r2SCAN+rVV10 with HSE06 band edges + a hydrogenic model with r2SCAN's band mass predicts that interstitial K in 2H-WSe2 (P63/mmc) (remark: a lower state may be missing) has a transition level above valence band (+1/0) of 1.45 eV and a transition level below conduction band (+1/0) of 0.06 eV.

HSE06 ΔSCF on r2SCAN+rVV10 geometries gives a Si atom (in SiH3; bonded to 3 H, and to O of the surface) of reacted trisilylamine (split into H6NSi2 (on Si) and SiH3 (on O)) on dried amorphous SiO2, with strained, exposed Si and 1.4 free OH per nm² (coverage 0.69 per nm²) (remark: its lab check passed, but had no case like this; one small patch, and a learned potential made the glass; the surface is metastable, as it has a lower form; other products may be lower) a core-level Si 2p3/2 binding energy (from the vacuum level of the adsorbate-free surface, calibrated to one measured line) of 107.28 eV and a core-level Si 2p3/2 binding-energy shift (relative to the substrate's own line) of -1.57 eV.